DFT results

compound & symmetry & functional & volume [Å³ per atom] \\
\hline
PdCo & P4/nmm & DFT-r2SCAN & 12.9 \\